Simulation summary

1. monoclinic zirconium(IV) oxide, Te_O, charge -1, spin 1/2, on the O site with 3 Zr at a mean 2.09 Å, about C1 symmetry, nucleus: Zr with 7 O at 2.04 to 2.39 Å and 1 Te at 3.41 Å, 4.12 Å from the atom with the most spin: DFT-HSE06 (remark: hardly checked against measurements for such a metal; much of the isotropic part may be the PAW potential's error; the isotropic part is numerically unsure by about 3 MHz; the orbital term is left out, and may be large; the isotropic part lacks core polarization) isotropic hyperfine parameter a for zirconium-91 2.92 MHz
2. clean β-Ga2O3(010) surface, etch step *OH + *OH → *O + H2O(g) (H2O forming from OH and a neighbouring OH; once the site has reacted with 2 HF), 1.37 nm² cell: r2SCAN+rVV10 (remark: not checked against measurements; the initial surface may have a lower form; the surface is metastable, as it has a lower form) ΔE_rxn (to separated products) 2.88 eV
3. Ni at the Σ11 (332)[1-10] symmetric tilt grain boundary in bcc Mo, most stable interstitial site, one solute atom per 0.93 nm²: DFT-r2SCAN (remark: this method missed its lab check) solute segregation energy, referenced to a substitutional site in bulk Mo (negative values favour segregation) -0.69 eV
4. amorphous Si3N4 with 4.3 F and 4.3 NH per nm², etch step (*N)SiF3 + Cl(g) → *N• + SiClF3(g) (Cl• breaking the last Si-N back bond, from the Si side; once the site has reacted with 2 HF), at a site where one Si atom starts bonded to F at 1.57, F at 1.58, F at 1.58, N at 1.67 Å, 1.16 nm² cell: RPBE//r2SCAN+rVV10 (remark: not checked against measurements; its edge-sharing tetrahedra may be unusually reactive; one patch of a glass that a learned potential made; one site of one small amorphous model; the product is barely a minimum; the surface is metastable, as it has a lower form; without the halogen atom's spin-orbit coupling) reaction energy before product desorption, relative to the separated reactants -0.10 eV